Relaxed structures from a DFT study of interstitial H near the interface of Al2O3 on Al0.25Ga0.75N(0001)

They can include metastable forms and reference structures, such as a clean host or a free molecule. Learned potentials proposed many of the starting structures, and made any amorphous part.

A periodic cell (Al71Ga56H5N75O79, charge -1), relaxed in r2SCAN:
286
Lattice="11.4785 0 0 -0.4415 11.47 0 -0.3357 -0.4538 23.5157" pbc="T T T"
N 3.482 0.874 0.018
N 5.568 3.168 0.048
N 2.53 3.988 0.129
N 10.953 4.746 0.137
N 7.827 5.473 0.101
N 0.794 10.066 0.054
N 0.35 1.654 0.198
N 8.697 2.353 0.17
N 4.718 6.277 0.192
N 6.895 8.598 0.213
N 6.519 0.146 0.335
N 1.733 7.055 0.292
N 10.036 7.811 0.325
N 3.933 9.317 0.266
N 9.112 10.887 0.331
Al 5.166 1.447 0.726
Ga 2.171 2.168 0.716
Ga 10.458 2.975 0.732
Ga 7.344 3.696 0.687
Ga 4.32 4.457 0.764
Ga 1.207 5.228 0.805
Ga 9.576 5.965 0.789
Ga 6.538 6.755 0.779
Al 3.479 7.551 0.834
Ga 0.342 8.324 0.836
Ga 2.546 10.609 0.755
Ga 10.951 11.311 0.798
Al 8.275 0.68 0.887
Ga 8.667 9.055 0.884
Al 5.646 9.828 0.88
N 5.161 1.381 2.68
N 2.144 2.155 2.702
N 10.504 2.945 2.706
N 7.389 3.706 2.699
N 4.308 4.479 2.732
N 6.515 6.785 2.745
N 3.392 7.543 2.732
N 2.541 10.656 2.725
N 8.231 0.657 2.771
N 1.232 5.286 2.769
N 9.606 5.993 2.771
N 0.386 8.291 2.794
N 8.718 9.07 2.816
N 5.645 9.881 2.767
N 10.941 11.353 2.75
Al 6.492 0.172 3.345
Al 3.433 0.919 3.334
Ga 0.355 1.682 3.347
Ga 8.727 2.454 3.349
Ga 5.63 3.181 3.319
Ga 2.541 3.962 3.34
Ga 3.855 9.348 3.346
Ga 10.94 4.724 3.371
Ga 7.827 5.486 3.351
Ga 4.746 6.272 3.351
Al 1.674 7.029 3.368
Ga 10.062 7.785 3.373
Ga 6.946 8.566 3.401
Ga 0.798 10.097 3.391
Ga 9.158 10.868 3.387
N 6.515 0.17 5.249
N 3.4 0.885 5.258
N 0.309 1.709 5.316
N 8.78 2.463 5.319
N 5.64 3.204 5.286
N 2.541 3.964 5.302
N 10.924 4.691 5.344
N 7.806 5.532 5.316
N 4.791 6.305 5.316
N 1.662 7.024 5.275
N 10.031 7.826 5.335
N 3.832 9.376 5.304
N 0.822 10.115 5.346
N 9.169 10.826 5.349
N 6.985 8.552 5.361
Ga 8.282 0.669 5.923
Ga 5.17 1.421 5.903
Ga 2.093 2.181 5.943
Al 10.501 2.945 5.946
Ga 7.413 3.722 5.915
Ga 4.316 4.497 5.89
Ga 1.218 5.243 5.945
Ga 9.603 6.013 5.914
Al 6.528 6.795 5.907
Ga 3.424 7.57 5.915
Ga 0.342 8.315 5.932
Al 8.732 9.073 5.928
Ga 5.628 9.857 5.911
Al 2.546 10.622 5.925
Ga 11.386 -0.093 5.958
N 4.271 4.49 7.837
N 6.535 6.802 7.8
N 8.754 9.091 7.828
N 2.567 10.603 7.829
N -0.057 -0.056 7.923
N 8.286 0.699 7.888
N 5.159 1.441 7.858
N 2.059 2.223 7.928
N 10.499 2.897 7.864
N 7.441 3.693 7.875
N 1.253 5.219 7.929
N 9.619 6.005 7.864
N 3.433 7.618 7.872
N 0.349 8.309 7.887
N 5.584 9.87 7.865
Ga 5.63 3.231 8.441
Ga 4.76 6.294 8.416
Ga 6.963 8.613 8.44
Ga 6.502 0.187 8.501
Ga 3.396 0.918 8.515
Al 0.332 1.684 8.545
Al 8.751 2.442 8.466
Al 2.574 3.965 8.481
Ga 10.909 4.713 8.505
Ga 7.842 5.518 8.468
Ga 1.68 7.047 8.506
Ga 10.059 7.786 8.505
Al 3.857 9.374 8.472
Ga 0.808 10.089 8.537
Ga 9.195 10.878 8.499
N 4.773 6.279 10.338
N 8.782 2.463 10.354
N 5.608 3.272 10.38
N 2.658 3.98 10.395
N 7.816 5.536 10.421
N 6.942 8.7 10.376
N 3.858 9.415 10.371
N 9.218 10.883 10.447
N 6.461 0.206 10.465
N 3.37 0.892 10.489
N 0.308 1.683 10.5
N 10.88 4.695 10.482
N 1.698 7.029 10.483
N 10.066 7.757 10.455
N 0.854 10.045 10.505
Ga 7.411 3.714 10.92
Ga 1.239 5.202 10.894
Ga 5.128 1.517 11.036
Al 4.388 4.563 10.992
Ga 6.509 6.867 10.964
Ga 3.499 7.599 10.977
Ga 8.752 9.107 11.002
Al 5.598 9.909 10.994
Ga 8.282 0.68 11.07
Ga 2.088 2.232 11.077
Al 10.462 2.931 11.054
Ga 0.344 8.256 11.147
Al 2.557 10.6 11.119
Ga -0.057 -0.182 11.187
Ga 9.544 6.009 11.178
H 8.303 0.671 12.603
O 1.176 5.004 12.725
O 6.614 7.355 12.728
O 5.343 9.916 12.734
O 7.348 3.376 12.756
O 4.75 4.771 12.752
O 3.884 7.486 12.78
O 9.083 8.967 12.824
O 4.744 2.039 12.857
O 10.414 2.988 12.879
O 2.6 10.79 12.913
O 1.88 2.442 13.001
O 9.013 6.111 13.011
O 0.247 7.883 13.049
O -0.237 10.745 12.991
Al 5.706 3.401 13.64
Al 8.173 7.656 13.563
Al 0.515 3.586 13.685
Al 5.334 8.302 13.704
Al 8.768 2.869 13.766
Al 4.002 6.041 13.807
Al 0.852 6.385 13.795
Al 4.178 10.751 13.844
Al 3.332 2.189 14
Al 10.589 9.205 13.956
Al 1.151 11.173 14.19
O 8.703 1.289 14.617
O -0.351 5.353 14.596
O 2.423 6.176 14.661
O 5.568 0.417 14.82
Al 9.347 5.712 14.805
O 6.982 8.575 14.758
O 4.171 3.555 14.861
O 5.125 6.78 14.911
O 4.259 9.318 14.873
O 3.12 0.702 14.994
O 9.618 7.609 14.983
O 0.456 0.814 15.073
O 6.714 2.934 15.093
O 9.05 3.962 15.072
O 0.755 9.659 15.108
O 9.484 10.211 15.118
Al 10.182 0.465 15.268
Al 7.067 1.101 15.444
O 0.866 3.368 15.418
O 7.539 5.858 15.526
Al 8.016 9.56 15.858
Al 6.527 7.243 16.016
Al 7.518 4.152 16.214
Al -0.105 4.757 16.346
Al 4.535 0.779 16.366
Al 2.373 6.37 16.435
O 7.289 11.033 16.426
Al 0.566 1.951 16.575
Al 4.386 3.884 16.615
Al 4.039 9.053 16.569
O 2.524 8.123 16.717
O 10.315 1.331 16.774
O 9.762 5.71 16.828
Al 0.996 9.138 16.768
O 0.746 6.174 16.856
Al 9.672 7.49 16.913
O 6.176 1.372 17.038
O 8.004 8.173 16.977
O 3.834 2.287 17.142
O 5.317 7.952 17.208
O 5.961 4.439 17.27
O 3.291 5.135 17.295
O 10.809 8.811 17.282
O 3.98 10.689 17.294
O -0.188 3.452 17.587
O 8.517 3.723 17.685
Al 7.181 0.327 17.949
O 1.534 1.332 17.984
Al 9.635 2.407 17.985
O 1.6 9.85 18.323
Al 9.101 5.278 18.582
O 8.507 1.134 18.675
Al 3.273 2.249 18.826
O 9.77 7.154 18.872
Al 5.069 7.6 18.933
Al 10.264 9.208 18.976
Al 1.516 -0.075 19.096
Al 5.928 4.566 19.128
O 5.9 10.763 19.097
O -0.636 10.928 19.148
O 2.11 3.61 19.218
O 3.753 8.761 19.225
O 8.669 10.032 19.207
Al 4.094 10.597 19.225
Al 2.948 5.234 19.258
O 4.671 5.935 19.324
O 1.74 6.596 19.309
Al 0.277 3.396 19.387
O 3.402 0.539 19.478
O 10.609 2.048 19.479
O 4.801 3.193 19.537
Al 1.972 8.404 19.501
Al 9.863 0.396 19.583
O 10.625 4.882 19.567
O 7.579 5.167 19.589
Al -0.107 6.622 19.709
Al 7.093 9.658 19.748
O 6.46 8.083 19.792
O 0.167 8.491 19.891
O 1.572 -0.364 21.009
O 0.526 3.566 21.239
O 3.067 5.034 21.175
O 3.972 10.523 21.195
O 9.307 0.47 21.301
O 6.623 1.814 21.262
O 2.054 8.581 21.33
O 3.38 2.204 21.429
Al 5.226 2.821 21.423
O 8.894 3.539 21.401
O 5.851 4.648 21.39
Al 3.165 0.371 21.546
O -0.351 6.442 21.463
O 7.182 9.738 21.516
Al 7.721 5.069 21.556
O 7.911 6.968 21.586
O 4.8 7.561 21.599
O 10.011 9.122 21.596
Al 0.45 9.464 21.604
Al 10.5 4.507 21.701
Al 8.266 1.927 21.77
Al 2.22 3.569 21.759
Al 4.513 5.793 21.833
Al 6.57 8.058 21.769
Al 3.652 8.918 21.918
Al 9.633 7.294 21.987
Al 8.76 10.329 22.023
H 9.287 5.541 22.066
H 0.004 1.182 22.692
H 6.222 -0.319 22.824
H 1.309 6.614 22.787

A periodic cell (Al71Ga56H5N75O79, charge -1), relaxed in r2SCAN:
286
Lattice="11.4785 0 0 -0.4415 11.47 0 -0.3357 -0.4538 23.5157" pbc="T T T"
N 3.492 0.902 0.002
N 5.572 3.18 0.055
N 2.542 4.005 0.101
N 10.962 4.8 0.124
N 7.862 5.531 0.141
N 0.797 10.104 0.06
N 0.354 1.688 0.192
N 8.719 2.385 0.173
N 4.702 6.305 0.221
N 6.913 8.592 0.191
N 6.53 0.165 0.321
N 1.734 7.09 0.283
N 10.049 7.85 0.331
N 3.936 9.34 0.261
N 9.104 10.917 0.334
Al 5.174 1.458 0.723
Ga 2.179 2.189 0.703
Ga 10.462 3.006 0.728
Ga 7.366 3.732 0.662
Ga 2.558 10.641 0.749
Ga 4.324 4.473 0.76
Ga 1.23 5.256 0.798
Ga 9.59 6.014 0.826
Ga 6.539 6.775 0.794
Ga 0.354 8.366 0.847
Al 5.662 9.844 0.848
Ga 10.944 11.346 0.796
Al 8.276 0.717 0.884
Al 3.48 7.587 0.854
Ga 8.662 9.089 0.893
N 5.163 1.398 2.675
N 2.147 2.176 2.691
N 10.51 2.975 2.7
N 7.393 3.731 2.696
N 4.311 4.496 2.727
N 3.389 7.569 2.742
N 5.653 9.898 2.745
N 2.545 10.679 2.719
N 10.941 11.377 2.748
N 8.233 0.683 2.769
N 1.241 5.309 2.758
N 9.617 6.02 2.784
N 6.512 6.806 2.755
N 0.391 8.314 2.795
N 8.718 9.092 2.818
Al 6.494 0.189 3.336
Al 3.435 0.941 3.33
Ga 0.358 1.706 3.342
Ga 8.729 2.481 3.344
Ga 5.637 3.2 3.314
Ga 2.545 3.979 3.338
Ga 3.862 9.375 3.342
Ga 10.95 4.746 3.376
Ga 7.828 5.505 3.352
Ga 4.744 6.288 3.353
Al 1.676 7.05 3.374
Ga 10.066 7.814 3.383
Ga 6.944 8.587 3.405
Ga 0.802 10.124 3.39
Ga 9.156 10.894 3.387
N 6.512 0.183 5.242
N 3.397 0.902 5.252
N 0.306 1.726 5.309
N 8.778 2.48 5.314
N 5.637 3.219 5.28
N 2.538 3.98 5.297
N 10.924 4.708 5.343
N 7.805 5.549 5.315
N 4.786 6.319 5.316
N 1.658 7.04 5.276
N 10.029 7.844 5.338
N 3.832 9.393 5.3
N 0.82 10.132 5.342
N 9.166 10.842 5.346
N 6.981 8.568 5.361
Ga 8.278 0.685 5.919
Ga 5.168 1.436 5.898
Ga 2.09 2.196 5.941
Al 10.498 2.96 5.944
Ga 7.409 3.737 5.912
Ga 4.313 4.51 5.888
Ga 1.217 5.258 5.948
Ga 9.6 6.029 5.915
Al 6.524 6.81 5.908
Ga 3.423 7.587 5.915
Ga 0.341 8.332 5.935
Al 8.728 9.09 5.929
Ga 5.625 9.873 5.913
Al 2.545 10.638 5.922
Ga 11.383 -0.077 5.955
N 4.263 4.5 7.833
N 6.526 6.811 7.799
N 8.746 9.1 7.827
N 2.562 10.612 7.824
N -0.063 -0.048 7.917
N 8.277 0.709 7.883
N 5.152 1.451 7.853
N 2.051 2.232 7.923
N 10.49 2.906 7.859
N 7.431 3.703 7.871
N 1.246 5.23 7.927
N 9.611 6.015 7.862
N 3.427 7.629 7.872
N 0.342 8.32 7.886
N 5.577 9.88 7.865
Ga 5.62 3.24 8.442
Ga 4.752 6.302 8.417
Ga 6.955 8.622 8.441
Ga 6.493 0.198 8.501
Ga 3.389 0.927 8.512
Al 0.323 1.692 8.541
Al 8.74 2.452 8.462
Al 2.566 3.973 8.479
Ga 10.899 4.722 8.503
Ga 7.834 5.526 8.468
Ga 1.673 7.058 8.506
Ga 10.052 7.795 8.506
Al 3.85 9.385 8.474
Ga 0.804 10.099 8.535
Ga 9.188 10.887 8.495
N 8.763 2.47 10.347
N 4.76 6.28 10.339
N 5.591 3.276 10.38
N 2.645 3.984 10.388
N 7.803 5.538 10.419
N 6.929 8.703 10.376
N 3.849 9.423 10.373
N 9.207 10.883 10.44
N 6.449 0.212 10.463
N 3.358 0.895 10.483
N 0.292 1.685 10.491
N 10.866 4.698 10.475
N 1.687 7.035 10.481
N 10.056 7.76 10.453
N 0.849 10.048 10.499
Ga 7.392 3.717 10.926
Ga 1.226 5.204 10.886
Ga 5.112 1.521 11.042
Al 10.444 2.931 11.044
Al 4.371 4.564 10.997
Ga 6.497 6.869 10.963
Ga 3.489 7.604 10.974
Ga 8.74 9.108 11.002
Al 5.589 9.916 10.995
Ga 8.272 0.684 11.06
Ga 2.074 2.234 11.069
Ga 0.332 8.262 11.15
Al 2.546 10.608 11.123
Ga -0.068 -0.185 11.18
Ga 9.532 6.01 11.18
H 8.307 0.667 12.59
O 1.151 4.993 12.711
O 6.597 7.346 12.728
O 5.34 9.923 12.737
O 7.307 3.361 12.758
O 4.715 4.759 12.765
O 3.879 7.495 12.773
O 9.062 8.953 12.82
O 4.71 2.029 12.86
O 10.381 2.977 12.865
O 2.589 10.806 12.923
O 1.858 2.434 12.978
O 8.993 6.099 13.009
O 0.227 7.871 13.047
O -0.247 10.702 12.968
Al 8.158 7.641 13.566
Al 5.668 3.383 13.656
Al 0.489 3.57 13.663
Al 5.327 8.301 13.704
Al 8.733 2.85 13.753
Al 3.984 6.051 13.798
Al 0.821 6.367 13.786
Al 4.168 10.744 13.845
Al 3.289 2.177 14.007
Al 10.567 9.189 13.953
Al 1.115 11.172 14.19
O 8.633 1.266 14.588
O -0.378 5.325 14.576
O 2.401 6.178 14.633
O 5.5 0.424 14.847
Al 9.324 5.691 14.81
O 6.963 8.562 14.757
O 4.135 3.517 14.885
O 5.099 6.779 14.915
O 4.246 9.31 14.867
O 3.045 0.728 15.037
O 0.376 0.824 14.98
O 9.6 7.594 14.982
O 6.669 2.918 15.11
O 9.009 3.943 15.056
O 0.726 9.665 15.121
O 9.455 10.193 15.106
Al 10.119 0.453 15.224
O 0.871 3.354 15.379
Al 7.014 1.087 15.462
O 7.513 5.846 15.526
Al 7.994 9.546 15.859
Al 6.506 7.233 16.019
Al 7.486 4.138 16.211
Al -0.105 4.738 16.323
Al 4.467 0.788 16.414
Al 2.349 6.377 16.401
O 7.259 11.016 16.419
Al 0.53 1.909 16.508
Al 4.336 3.869 16.633
Al 4.023 9.048 16.561
O 10.256 1.32 16.718
O 2.507 8.122 16.708
O 9.748 5.684 16.804
O 0.721 6.182 16.813
Al 0.975 9.127 16.775
Al 9.65 7.466 16.917
O 7.983 8.158 16.976
O 6.143 1.335 17.068
O 5.305 7.962 17.214
O 3.833 2.295 17.271
O 5.923 4.444 17.267
O 3.233 5.133 17.273
O 10.789 8.792 17.299
O 3.93 10.669 17.302
O -0.174 3.406 17.532
O 8.504 3.699 17.668
O 1.414 1.196 17.857
Al 7.167 0.289 17.963
Al 9.624 2.379 17.953
O 1.551 9.797 18.365
Al 9.102 5.231 18.573
O 8.498 1.112 18.668
O 9.722 7.111 18.856
Al 5.051 7.59 18.934
Al 3.509 2.292 19.042
Al 10.257 9.211 18.983
Al 1.499 -0.071 19.058
Al 5.923 4.612 19.119
O 5.891 10.66 19.064
O 2.186 3.567 19.217
Al 2.894 5.26 19.224
O 3.724 8.73 19.25
O 8.657 10.007 19.195
Al 4.08 10.566 19.224
O -0.651 10.907 19.229
Al 0.322 3.35 19.314
O 4.613 5.929 19.252
O 1.664 6.584 19.319
O 10.704 4.853 19.446
O 3.393 0.524 19.451
O 10.601 2.05 19.454
Al 1.928 8.38 19.527
Al 9.849 0.409 19.605
O 5.006 3.154 19.625
O 7.577 5.102 19.595
Al -0.188 6.578 19.694
Al 7.095 9.579 19.731
O 6.489 7.976 19.799
O 0.102 8.429 19.957
O 1.583 -0.34 21.011
O 6.582 1.437 21.225
O 0.582 3.523 21.197
O 2.999 5.095 21.162
O 3.959 10.52 21.179
O 9.286 0.531 21.312
O 3.406 2.208 21.335
O 2.029 8.581 21.35
O 9.05 3.716 21.414
O 5.748 4.833 21.362
Al 3.182 0.385 21.524
Al 5.461 2.786 21.498
O 10.824 6.277 21.456
O 7.232 9.631 21.498
Al 7.588 4.934 21.586
O 8.018 6.797 21.628
O 4.797 7.585 21.599
O 10.004 9.187 21.629
Al 0.453 9.53 21.614
Al 2.271 3.564 21.723
Al 10.629 4.444 21.714
Al 6.623 7.943 21.748
Al 8.167 2.032 21.77
Al 4.421 5.851 21.864
Al 3.649 8.932 21.908
Al 9.617 7.438 22.013
Al 8.724 10.395 22.023
H 7.061 3.351 22.102
H -0.001 1.209 22.685
H 6.239 -0.243 22.807
H 1.366 6.659 22.778

A periodic cell (Al71Ga56H5N75O79, charge +1), relaxed in r2SCAN:
286
Lattice="11.4785 0 0 -0.4415 11.47 0 -0.3357 -0.4538 23.5157" pbc="T T T"
N 3.49 0.885 0.014
N 5.571 3.178 0.029
N 7.857 5.487 0.036
N 8.721 2.401 0.121
N 2.526 3.998 0.123
N 10.935 4.796 0.051
N 0.801 10.092 0.059
N 0.362 1.674 0.188
N 4.707 6.294 0.207
N 6.918 8.596 0.179
N 6.535 0.165 0.31
N 1.732 7.081 0.274
N 10.041 7.852 0.32
N 3.943 9.33 0.253
N 9.112 10.921 0.324
Al 5.168 1.455 0.73
Ga 2.185 2.175 0.729
Ga 7.32 3.717 0.703
Ga 10.503 2.988 0.753
Ga 4.316 4.467 0.774
Ga 1.217 5.255 0.798
Ga 9.582 6.027 0.82
Ga 6.533 6.769 0.78
Ga 2.563 10.625 0.766
Ga 10.958 11.333 0.809
Al 8.28 0.711 0.887
Al 3.481 7.578 0.853
Ga 0.358 8.358 0.855
Ga 8.662 9.093 0.906
Al 5.658 9.836 0.865
N 5.167 1.394 2.669
N 2.148 2.168 2.698
N 10.511 2.971 2.691
N 7.393 3.727 2.679
N 4.311 4.49 2.725
N 1.228 5.303 2.744
N 6.522 6.796 2.726
N 3.392 7.559 2.734
N 5.656 9.892 2.746
N 2.547 10.669 2.721
N 10.943 11.372 2.747
N 8.236 0.686 2.755
N 9.609 6.014 2.757
N 0.389 8.307 2.791
N 8.72 9.091 2.815
Al 6.497 0.184 3.345
Al 3.439 0.932 3.341
Ga 5.63 3.192 3.327
Ga 2.541 3.976 3.344
Ga 0.363 1.696 3.358
Ga 8.731 2.475 3.357
Ga 10.946 4.746 3.384
Ga 7.828 5.503 3.362
Ga 4.748 6.284 3.355
Al 1.677 7.045 3.376
Ga 10.067 7.811 3.389
Ga 6.947 8.58 3.41
Ga 3.864 9.365 3.354
Ga 0.805 10.116 3.402
Ga 9.16 10.892 3.398
N 6.518 0.179 5.24
N 3.402 0.897 5.254
N 0.309 1.723 5.31
N 8.781 2.477 5.308
N 5.643 3.214 5.278
N 2.539 3.978 5.292
N 10.924 4.705 5.336
N 7.809 5.544 5.308
N 4.793 6.315 5.307
N 1.661 7.034 5.271
N 10.032 7.838 5.333
N 3.836 9.387 5.3
N 0.822 10.127 5.343
N 9.168 10.839 5.345
N 6.986 8.561 5.355
Ga 8.281 0.681 5.929
Ga 5.173 1.429 5.906
Ga 2.096 2.192 5.947
Ga 7.413 3.733 5.921
Ga 4.316 4.507 5.892
Ga 9.603 6.026 5.924
Al 6.527 6.806 5.912
Ga 3.425 7.581 5.918
Ga 0.345 8.327 5.941
Al 8.731 9.086 5.934
Ga 5.629 9.868 5.919
Al 2.548 10.633 5.929
Ga 11.386 -0.082 5.965
Al 10.502 2.958 5.951
Ga 1.22 5.255 5.954
N 4.269 4.496 7.831
N 6.533 6.807 7.797
N 8.752 9.099 7.827
N 2.566 10.608 7.827
N -0.059 -0.05 7.92
N 8.285 0.707 7.885
N 5.16 1.446 7.854
N 2.057 2.229 7.923
N 10.497 2.905 7.859
N 7.439 3.7 7.87
N 1.25 5.226 7.926
N 9.617 6.013 7.863
N 3.431 7.624 7.868
N 0.347 8.317 7.888
N 5.584 9.876 7.865
Ga 5.628 3.237 8.441
Ga 4.757 6.3 8.415
Ga 6.962 8.618 8.443
Ga 6.502 0.193 8.505
Ga 3.395 0.923 8.513
Al 0.33 1.69 8.544
Al 8.749 2.449 8.467
Al 2.572 3.97 8.481
Ga 10.906 4.72 8.507
Ga 7.839 5.524 8.469
Ga 1.678 7.053 8.509
Ga 10.056 7.794 8.508
Al 3.854 9.379 8.474
Ga 0.807 10.097 8.54
Ga 9.193 10.886 8.503
N 4.766 6.281 10.333
N 8.777 2.468 10.351
N 5.605 3.273 10.378
N 2.652 3.982 10.392
N 7.812 5.537 10.417
N 6.939 8.696 10.376
N 3.853 9.415 10.372
N 9.213 10.886 10.45
N 6.461 0.205 10.467
N 3.368 0.892 10.484
N 0.303 1.685 10.495
N 10.876 4.698 10.479
N 1.691 7.03 10.484
N 10.06 7.762 10.455
N 0.849 10.049 10.506
Ga 7.407 3.716 10.919
Ga 1.234 5.201 10.892
Ga 5.125 1.516 11.03
Al 10.458 2.932 11.047
Al 4.383 4.565 10.985
Ga 6.503 6.864 10.958
Ga 3.493 7.598 10.976
Ga 8.747 9.11 11.001
Al 5.596 9.906 10.988
Ga 8.279 0.686 11.069
Ga 2.084 2.231 11.065
Ga 0.338 8.26 11.142
Al 2.553 10.602 11.116
Ga -0.062 -0.178 11.185
Ga 9.54 6.01 11.169
H 8.31 0.7 12.604
O 4.74 4.767 12.746
O 1.16 4.992 12.725
O 6.599 7.333 12.727
O 5.345 9.893 12.729
O 7.343 3.372 12.756
O 3.865 7.47 12.782
O 9.067 8.965 12.827
O 4.739 2.029 12.851
O 10.411 2.979 12.876
O 2.596 10.796 12.916
O 1.869 2.423 12.994
O 9.006 6.108 13.005
O 0.231 7.886 13.049
O -0.246 10.743 12.996
Al 5.694 3.397 13.62
Al 8.157 7.646 13.553
Al 8.768 2.849 13.747
Al 0.519 3.559 13.67
Al 5.319 8.276 13.692
Al 3.977 6.023 13.806
Al 0.833 6.381 13.777
Al 4.178 10.72 13.823
Al 10.576 9.206 13.94
Al 3.324 2.172 13.983
Al 1.142 11.172 14.19
O 8.687 1.285 14.634
O -0.362 5.373 14.612
O 2.393 6.174 14.665
O 5.536 0.396 14.813
O 4.135 3.557 14.838
Al 9.332 5.701 14.783
O 6.962 8.552 14.758
O 5.097 6.761 14.92
O 4.24 9.295 14.863
O 3.082 0.713 15.013
O 9.589 7.595 14.992
O 0.431 0.805 15.078
O 6.676 2.917 15.089
O 9.032 3.948 15.061
O 0.752 9.663 15.122
O 9.476 10.19 15.128
Al 10.159 0.444 15.27
Al 7.035 1.09 15.43
O 0.839 3.359 15.414
O 7.526 5.848 15.529
Al 7.997 9.54 15.843
Al 6.502 7.227 16.006
Al 7.498 4.139 16.177
Al 4.499 0.758 16.346
Al -0.124 4.743 16.333
Al 2.343 6.351 16.431
O 7.261 11.01 16.408
Al 0.54 1.934 16.557
Al 4.347 3.873 16.576
Al 4.024 9.028 16.551
O 2.505 8.102 16.745
O 10.3 1.276 16.804
O 9.746 5.685 16.832
Al 0.992 9.127 16.768
O 0.741 6.116 16.934
Al 9.638 7.47 16.894
O 6.138 1.344 17.035
O 7.984 8.172 16.994
O 3.809 2.278 17.129
O 5.93 4.428 17.229
O 5.306 7.947 17.22
O 3.278 5.128 17.295
O 10.812 8.761 17.298
O 3.948 10.663 17.293
O -0.239 3.422 17.57
O 8.471 3.714 17.685
Al 7.143 0.287 17.923
O 1.482 1.368 18.034
Al 9.586 2.389 17.957
O 1.568 9.828 18.356
Al 9.087 5.252 18.56
O 8.459 1.108 18.661
Al 3.268 2.244 18.807
O 9.722 7.076 18.874
Al 5.059 7.582 18.937
Al 5.881 4.538 19.037
Al 10.292 9.232 18.955
Al 1.525 -0.07 19.106
O 5.899 10.696 19.084
O 2.111 3.605 19.198
Al 2.923 5.229 19.233
O 8.687 10.014 19.192
Al 4.081 10.574 19.205
O -0.63 10.939 19.168
Al 0.297 3.31 19.32
O 4.653 5.917 19.312
O 3.74 8.736 19.262
O 1.693 6.573 19.367
Al 9.833 0.378 19.535
O 3.395 0.533 19.464
O 10.509 2.071 19.508
O 4.788 3.192 19.533
Al 1.947 8.381 19.514
O 10.626 4.805 19.6
O 7.535 5.084 19.617
Al -0.164 6.596 19.667
Al 7.111 9.587 19.696
O 6.491 7.997 19.804
O 0.119 8.443 19.929
O 1.576 -0.336 21.019
O 6.673 1.97 21.183
O 0.578 3.471 21.211
O 3.022 5.041 21.176
O 3.98 10.535 21.19
O 9.28 0.476 21.271
O 2.04 8.594 21.339
O 3.406 2.199 21.429
Al 5.198 2.854 21.413
O 5.754 4.685 21.436
Al 7.494 5.141 21.491
O 10.868 6.341 21.456
O 7.225 9.681 21.476
Al 3.179 0.374 21.552
O 8.912 3.774 21.591
Al 10.716 4.536 21.621
O 8.016 6.873 21.597
O 4.809 7.565 21.597
O 10.028 9.194 21.612
Al 0.475 9.523 21.628
Al 8.25 1.854 21.763
Al 2.255 3.545 21.764
Al 6.603 8.016 21.754
Al 4.432 5.827 21.857
Al 3.658 8.93 21.905
Al 9.638 7.47 22.012
Al 8.745 10.357 22.028
H 8.893 3.816 22.576
H 0.029 1.201 22.682
H 6.212 -0.322 22.8
H 1.367 6.663 22.769
